formula; case; method; remark; linear lattice dilation per unit dopant density [Å³]; calculated bandgap variation arising from impurity-induced lattice strain alone [eV]
Ia-3 In2O3 with 4.8×10²⁰ La atoms/cm³ occupying 1.56% of the In positions; q = 0 dopants repeated periodically, site bonded to 6 O, r2SCAN lattice constants of the undoped host, site point group 2; DFT-r2SCAN; "not checked against measurements; another form is close in energy, and other methods may prefer it"; 4.03; -0.033